Simulation summary

- monoclinic HfO2 (P21/c), Si on Hf's site next to a vacancy of Hf, charge -3, spin 1/2, about C1 symmetry, nucleus: Hf with 7 O at 2.02 to 2.26 Å, 3.65 Å from the atom with the most spin: r2SCAN on HSE06 geometries (remark: the isotropic part lacks core polarization) isotropic hyperfine coupling constant of ¹⁷⁷Hf -2.30 MHz, ¹⁷⁷Hf dipolar HFC A_dip (A∥ = A_iso + 2A_dip) 0.06 MHz
- ordered Hf0.5Zr0.5O2 (Pc), complex of a C dopant on an O site and an O vacancy, polar orthorhombic phase, Hf and Zr in alternate (001) planes, charge +3, spin 1/2, on the O site with 1 Hf and 2 Zr at a mean 2.11 Å and the O site with 2 Hf and 1 Zr at a mean 2.11 Å, about C1 symmetry, nucleus: Hf with 5 O at 2.05 to 2.11 Å and 1 C at 2.19 Å, 2.19 Å from the atom with the most spin: PBEsol on HSE06 geometries (remark: the isotropic part lacks core polarization) isotropic hyperfine coupling constant of ¹⁷⁷Hf 110 MHz, ¹⁷⁷Hf dipolar HFC A_dip (A∥ = A_iso + 2A_dip) 14.3 MHz